Computed values

compound  symmetry  system  functional  ΔE_sub [eV]
Ni3TiCa2As4  C222  substitutional Sb impurity at the As site (Sb_As) (site 2 of 3), 1 in 12  hybrid DFT (HSE06)  0.76
InPd2F8  C2/m  substitutional O impurity at the F site (O_F) (site 3 of 3), 1 in 24  DFT (PBEsol)  2.35